DFT results

BaIn2Te4 (P4/nbm), (101) surface, 8.1 Å film | hybrid DFT (HSE06) | ionization potential (IP) 5.67 eV
YAlO3, (010) film, about 11 Å thick (on the ordered crystal's own axes), with Se for the outermost O | vdW-DF3-opt1 | E_vac − E_CBM 4.72 eV
Ti₄MoBi (C2/m, #12) | r2SCAN+SOC | D(E) averaged from about 0.2 eV below to about 0.2 eV above E_F 0.587 states/eV per atom
Hf₂TiRh₃ (P4/mmm, #123), (1 0 1) surface plane, 8.8 Å thick layer | DFT (PBEsol) | specific surface energy 2.34 J m-2
Hf₂ZrPd₉ (P4/mmm, #123), neutral Pd monovacancy (V_Pd) (site 4 of 4), relative to the pure elements, supercell of 24 atoms | hybrid DFT (HSE06) (remark: doubtful: it includes the strain energy of another functional's geometry) | E_f 2.63 eV
PdFeOTe (P4/nmm, #129) | PBEsol+SOC | net spin moment 0.78 μ_B/atom
Sc6RuP2 (P31m), Hf substituting for Sc (11-fold site), 1 in 18 | PET-OMat-S (machine-learned potential) | ΔE_sub 0.36 eV
PtPd6Cu (Fm-3m) | DFT-LDA | D(E) averaged from about 0.4 eV below to about 0.4 eV above E_F 1.390 states/eV per atom
WC-type MoC, P replacing C (P_C), 1 out of 18 | DFT (PBEsol) | D(E) averaged from about 0.4 eV below to about 0.4 eV above E_F 0.224 states/eV per atom
Lu₈O₈H₃F₅ (R3m, #160) | hybrid DFT (HSE06) | electron effective mass 1.61 m_e
Fe3C-type Pt₃Si, (1 0 0) surface plane, 13.8 Å thick layer | optB88-vdW (remark: doubtful: it includes the strain energy of another functional's geometry) | specific surface energy 1.89 J m-2
SrAuCuGe₂ (I4̄m2, #119), (1 0 0) surface plane, 6.5 Å thick layer | HSEsol | calculated VBM–CBM gap 0.00 eV
Hf2TiSnTe5S3 (Pm) | SevenNet-l3i5 (machine-learned potential) (remark: doubtful: it includes the strain energy of another functional's geometry) | formation energy -0.80 eV per atom
HfSi, (001)-oriented film, ≈8 Å thick, Hf → Ta substitution at the outermost Hf sites | DFT (PBEsol) | D(E) averaged from about 0.2 eV below to about 0.2 eV above E_F 0.662 states/eV per atom
InGa₃Se₃S, Si replacing Ga (Si_Ga) (next to 1 In, 1 S and 2 Se) in a sheet, 1 out of 12 | optPBE-vdW (remark: doubtful: it includes the strain energy of another functional's geometry) | ΔE_sub 1.59 eV
Li2TlMnBr6 (P-1), neutral Br vacancy (site 3 of 3), 30-atom cell | WC | total magnetic moment per cell 13 μ_B | maximum site-projected spin moment 4.333 μ_B
La₂Pt₃NiIn₂ (P3m1, #156), neutral In antisite on the Ni site (In_Ni), cell size N_atoms = 32 | HSE12s | D(E) averaged from about 0.4 eV below to about 0.4 eV above E_F 0.452 states/eV per atom
Rh₂CoAl (P3m1, #156) | DFT (PBEsol) | volume per atom 12.7 Å³/atom
TlGeI3 (Pnma), neutral Ge vacancy, 40-atom cell, from the pure elements | r2SCAN+SOC (remark: doubtful: it includes the strain energy of another functional's geometry) | E_f 1.53 eV
D019 Ti₃In, Pb replacing Ti (Pb_Ti), 1 out of 18 | hybrid DFT (HSE06) (remark: doubtful: it includes the strain energy of another functional's geometry) | ΔE_sub 0.77 eV
W₂MoCrC₃N (P1, #1) | DFT (PBEsol) | density ρ 12.13 g cm⁻³ | average nearest-neighbour interatomic distance 2.109 Å | unit-cell parameter a 4.913 Å | b lattice parameter 4.914 Å | c-axis lattice parameter 11.11 Å | average distance d_avg from N to the 6 nearest atoms 2.146 Å
AgCdAlTe₃ (Cm, #8), Ga replacing Cd (Ga_Cd), 1 out of 6 | DD-r2SCANH | calculated largest energy gap near the Fermi level 0.519 eV | total magnetic moment per cell 1 μ_B | maximum site-projected spin moment 0.196 μ_B
Nb₂Si₃C₅ (P3m1, #156), N replacing C (N_C) (site 3 of 5), 1 out of 20 | HSEsol+SOC | D(E) averaged from about 0.4 eV below to about 0.4 eV above E_F 0.226 states/eV per atom
PdBiSe (P2₁3, #198), neutral H interstitial (Hᵢ), relative to the pure elements, supercell of 24 atoms | DFT (r2SCAN) | E_f 0.75 eV